Calculated properties

Within r2SCAN+rVV10, the reaction O(surface) + 2 HCl(g) → 2 Cl(surface) + H2O(g) on initially bare α-quartz SiO2(0001), closed by siloxane bridges, after replacing 7.0 O per nm² by 2 Cl each (1.44 nm² cell) (remark: not checked against measurements; a rebuilt layer, which a real surface needn't reach) is found to have a mean ΔE_rxn from zero up to this coverage of -0.07 eV and a mean energy of reaction for raising the coverage from 4.9 per nm² to this value of 0.45 eV.
Within HSE06//r2SCAN+rVV10, the reaction O(g) → O(surface) on Ge(111) with a full H monolayer, one per outermost Ge, plus 2.4 adsorbed O per nm² (1.25 nm² cell) (remark: r2SCAN+rVV10 missed its lab check on metals) is found to have a mean ΔE_rxn from zero up to this coverage of -5.21 eV.